Simulation summary

Q: What does SCAN give for ZnHgTe2 (P-4m2) (remark: doubtful: it includes the strain energy of another functional's geometry)?
A: The energy of mixing from HgTe and ZnTe in the F-43m structure is 11.91 meV/atom.